Calculated properties

When the reaction [C4H9S]* + Ru(tmm)(CO)3 → [C4H9S]Ru(tmm)(CO)2* + CO (Ru(tmm)(CO)3 = tricarbonyl(trimethylenemethane)ruthenium) at a full inhibitor layer of butanethiol (bound by BuSH + OH* → C4H9S* + H2O; 5.2 per nm²), less one molecule per cell, on a-InGaZnO4 (6.9 OH/nm²) (1.16 nm² cell) is calculated with optB88-vdW//r2SCAN+rVV10 (remark: not checked against measurements; one patch of a glass that a learned potential made; the separated products may be too high; the slab has a lower form), the reaction energy (from the separated reactants to the separated products) is 1.01 eV.
We ran ωB97X-D3(BJ) on gaseous SiMe2(vinyl)⁺ (singlet, cation of: dimethyl(vinyl)silicon) and found that its zero-point energy is 3.178 eV.
When an F atom (in F5Mo; bonded to Mo) of the adsorbed product of the step MoF6 → MoF5* + F* on adsorbate-free W(110) (coverage 0.88 per nm²) is calculated with r2SCAN ΔSCF on r2SCAN+rVV10 geometries (remark: not checked against measurements; the product may have lower forms), the core-level F 1s binding-energy shift (relative to F bonded to Mo in gaseous MoF6, after adding the adsorbate-free surface's work function) is -5.65 eV, the initial-state part of the F 1s shift (relative to F bonded to Mo in gaseous MoF6, after adding the adsorbate-free surface's work function) is -3.26 eV and the final-state (screening) part of the F 1s shift (relative to F bonded to Mo in gaseous MoF6, after adding the adsorbate-free surface's work function) is -2.39 eV.
When cleavage of bromine from surface-bound AlH3Br, with AlH3 and Br both staying adsorbed, on Al3Ta(110) terminated by aluminum is calculated with RPBE//rev-vdW-DF2 (remark: this method puts whole depositions too far uphill), the reaction energy (each species adsorbed separately) is -0.13 eV.
When gaseous W(C6H6)⁻ (doublet, anion of: (benzene)tungsten) is calculated with PBE0-D3(BJ)//ωB97X-D3(BJ) (remark: a ground state's spin is unsure), the electronic energy of the quartet relative to the doublet is 0.14 eV.
We ran r2SCAN+rVV10 on MoO2Cl2 adsorbed on a full inhibitor layer of (dimethylamino)trimethylsilane (bound by SiMe3(NMe2) → SiC5H14N* + ½ H2; 1.9 per nm²) on clean ruthenium (0001) surface (1.57 nm² cell) (remark: not checked against measurements; it binds more strongly between the inhibitors) and found that its molecular adsorption energy (negative if bound) is -1.32 eV.
When a surface Si atom (bonded to 3 Si, and to C of the adsorbate; 0.2 Å below the adsorbate-free surface's top heavy atom) beside reacted AlMe3 (split into C2H6Al (on Si) and CH3 (on Si)) on bare Si(100), with buckled dimers (p(2×2)) (coverage 0.85 per nm²) is calculated with HSE06 ΔSCF on r2SCAN+rVV10 geometries (remark: its lab check passed, but had no case like this; other products may be lower), the core-level Si 2p3/2 binding energy (from the vacuum level of the adsorbate-free surface, calibrated to one measured line) is 104.53 eV and the core-level Si 2p3/2 binding-energy shift (relative to the substrate's own line) is 0.23 eV.
When anatase-phase TiO2 in which germanium replaces 6 of the titanium atoms in 8 formula units (one quasi-random cell, stress-free, space group C2/m, the ideal anatase cell's axes a ≤ b, single domain at 0 K and fixed strain) is calculated with DFT (LDA) (remark: the same calculation in r2SCAN+rVV10 missed its lab check), the permittivity between fields of ±1 MV/cm (along b) is 16.2, the polarization induced by 1 MV/cm (along b) is 1.34 μC/cm² and the energy density stored at 1 MV/cm (along b) is 0.67 J/cm³.
When the reaction O-H* + HfCl4 → O-HfCl3* + HCl at a full inhibitor layer of trimethoxy(propyl)silane (bound by Si(nPr)(OMe)3 + H* → SiC5H13O2* + CH4O; 2.8 per nm²), less one molecule per cell, on a-SiO2 (4.1 OH/nm²) (1.45 nm² cell, gas at 10 Pa) is calculated with transition-state theory on ωB97M-V//r2SCAN+rVV10 (remark: not checked against measurements; an unconfirmed saddle; one patch of a glass that a learned potential made; the separated products may be too high; the slab has a lower form; with estimated vibrations), the log10 of the net rate per site in s⁻¹, ignoring competing reactions (150 °C) is 4.2, the log10 of the net rate per site in s⁻¹, ignoring competing reactions (250 °C) is 4.1 and the log10 of the net rate per site in s⁻¹, ignoring competing reactions (350 °C) is 4.1.
When B on Ga's site next to B on Ga's site in wurtzite GaN (space group P63mc) (charge +1, spin 1/2, about C1 symmetry, nucleus: Ga with 4 N at 1.91 to 2.01 Å, 2.01 Å from the atom with the most spin) is calculated with r2SCAN on HSE06 geometries, the quadrupole coupling eQVzz/h of ⁶⁹Ga is 17.4 MHz and the net spin on the atom (in its Voronoi cell) is -0.006 electrons.
We ran HSE06 on r2SCAN geometries on an In atom (neighbours O at 2.09, 2.11, 2.30 and 2.37 Å; nearest metal Zn at 3.02 Å; 1.94 Å from the defect) with the most spin in its sphere at an O vacancy holding one H (charge 0; as H on metal; the missing O was bonded to 2 In and 2 Zn; nearest metals In at 1.9 Å, Zn at 2.0 Å, Zn at 2.2 Å, In at 2.7 Å and Zn at 3.5 Å) in amorphous In-Ga-Zn-O (In:Ga:Zn = 1:1:2) (remark: a learned potential made the glass; this form is never the stable one in HSE06) and found that its net s spin on the atom (in its PAW sphere) is 0.212 electrons, its net p spin on the atom (in its PAW sphere) is 0.110 electrons and its net d spin on the atom (in its PAW sphere) is 0.001 electrons.
When the bimolecular gas-phase abstraction step H + WF5 → WF4 + HF is calculated with ωB97X-D3(BJ), the reaction entropy at 298 K and 1 bar is 17.1 J/(mol K) and the zero-point contribution to the reaction enthalpy is 19.4 kJ/mol.
We ran BEEF-vdW on rescaled rev-vdW-DF2 geometries on a single germanium solute atom on a substitutional site 4.4 Å below the (110) surface of molybdenum (remark: the same calculation in rev-vdW-DF2 missed its lab check on pure metals) and found that its substitution energy (Ge taken from solid Ge, Mo returned to solid Mo) is 0.09 eV.
We ran LAK + Boltzmann transport with a constant mean free path on tetragonal Cu2Sn2Y (space group P4/nmm) (r2SCAN structure) (remark: the same calculation in r2SCAN missed its lab check) and found that its ordinary weak-field Hall coefficient at 295 K (negative if electron-like) (field along a) is 2.88 ×10⁻¹⁰ m³/C, its ordinary weak-field Hall coefficient at 295 K (negative if electron-like) (field along c) is 2.74 ×10⁻¹⁰ m³/C and its ordinary weak-field Hall coefficient at 295 K (negative if electron-like) (averaged over directions) is 2.84 ×10⁻¹⁰ m³/C.
When the reaction Ir(acac)(CO)* → Ir(acac)* + CO* on Al/Ir-terminated IrAl(110) (acac: acetylacetonate) is calculated with optB88-vdW//rev-vdW-DF2 (remark: this method puts whole depositions too far uphill), the reaction energy (each species adsorbed separately) is 0.15 eV.
When the gas-phase dissociation MoMeF3⁻ → MoMeF2 + F⁻ is calculated with ωB97M-V//ωB97X-D3(BJ) (remark: not checked against measurements), the dissociation energy at 0 K is 3.08 eV.
When a Pt dopant on a Si site (PtSi) in 4H-CSi (on the hexagonal site of Si, net spin 3 μB at charge -1 and 2 μB at charge -2) is calculated with DFT-r2SCAN (remark: such values missed their lab check), the emission width at 0 K (hole capture at charge -2) is 0.32 eV.
When the formation of CHCHCH* and C2* from CHCHCHCC* on (10-11)-oriented hexagonal MoSi2 with a terminating Si layer is calculated with optB88-vdW//rev-vdW-DF2 (remark: not checked against measurements), the reaction energy (each species adsorbed separately) is 0.55 eV.
When the reaction [C2H3O2]* + Hf(MeCp)2Me2 → Me* + [C2H3O2]Hf(MeCp)2Me (Hf(MeCp)2Me2 = dimethylbis(methylcyclopentadienyl)hafnium) at a full inhibitor layer of acetic acid (bound by AcOH + NH2* → C2H3O2* + NH3; 4.3 per nm²) on amorphous Si3N4 with 4.3 NH2 and 4.3 NH per nm² (1.16 nm² cell, gas at 10 Pa) is calculated with transition-state theory on ωB97M-V//r2SCAN+rVV10 (remark: not checked against measurements; its edge-sharing tetrahedra may be unusually reactive; one patch of a glass that a learned potential made; the slab has a lower form; with estimated vibrations), the Arrhenius activation energy of desorption of the gaseous product (250 °C) is 1.02 eV and the log10 of the rate constant of desorption of the gaseous product in s⁻¹ (250 °C) is 10.1.
When interstitial H in amorphous In-Ga-Zn-O with an In:Ga:Zn atomic ratio of 2:1:2 (mean over sites) is calculated with HISS (remark: a learned potential made the glass; leaves out levels buried in the valence band, so may be too shallow), the filled Kohn-Sham level of H relative to the conduction band minimum (charge -1) is -2.62 eV.
When gaseous TiFCl⁻ (doublet, anion of: chlorofluorotitanium) is calculated with B2GP-PLYP-D3(BJ)//ωB97X-D3(BJ) (remark: a ground state's spin is unsure; spin-contaminated), the electronic energy of the quartet relative to the doublet is 0.21 eV.
When Gd-doped polar orthorhombic ZrO2 (Pca2₁) with Gd on 6.25% of cation sites and charge-compensating vacancies on 1.56% of O sites ((111) film at +1% biaxial strain, one quasi-random Zr30Gd2O63 cell) is calculated with r2SCAN+rVV10, the mean Bader charge of Gd is 2.22 e, the mean Bader charge of Zr is 2.69 e and the mean Bader charge of O is -1.35 e.
We ran PBEsol + non-self-consistent spin-orbit coupling on rescaled r2SCAN geometries on a suspended (110)-oriented film, 0.34 nm in thickness, of cubic AlPt (space group P213) (6 atomic layers, both faces Al-terminated and cut 0.65 Å above the next Al/Pt layer, 300 K, current along [001]) (remark: not checked against measurements) and found that its ballistic conductance per width (Fermi level shifted by -0.2 eV) is 3.97 G₀/nm, its ballistic conductance per width (Fermi level shifted by -0.1 eV) is 4.17 G₀/nm, its ballistic conductance per width (Fermi level shifted by +0.1 eV) is 4.45 G₀/nm and its ballistic conductance per width (Fermi level shifted by +0.2 eV) is 4.05 G₀/nm.
When the dissociation of adsorbed Cp into adsorbed cyclo[CCHCHCHCH] and an adsorbed H atom on the Si-terminated NiSi2(111) surface is calculated with rev-vdW-DF2 (remark: this method missed its lab check), the activation barrier from the adsorbed reactant is 1.33 eV.